First-principles data

InRh4MgSc2 in P4/mmm, no. 123 | DFT (r2SCAN) | shear modulus: 72.6 GPa | Young's modulus: 188 GPa | Poisson ratio: 0.29 | density: 8.32 g/cm³ | hydrostatic bulk modulus: 152 GPa | universal anisotropy index: 0.01
Zn2Rh in Pnma, no. 62 | DFT (r2SCAN) | mean Bader charge (Rh): -0.64 e | mean Bader charge (Zn): 0.32 e